{"formula": "monoclinic YCm5N6", "sg": "C2/m", "xc": "r2SCAN meta-GGA", "principal EFG component Vzz at the Y site [×10²¹ V/m²]": 0.16, "η of the EFG at Y": 0.82}
{"formula": "monoclinic Au2HfTe3 (gold hafnium telluride)", "sg": "P2_1/m", "xc": "r2SCAN+rVV10", "total DOS at the Fermi energy calculated with SOC [per eV per atom]": 0.11}